Simulation summary

crystal  space group  method  remark  energy of mixing from Y2AsBr3 and In2AsBr3 in the P4/mmm structure [meV/atom]
InY3As2Br6  Fmmm  GGA-PBEsol  doubtful: the cell and its end members may not have kept one structure  12.07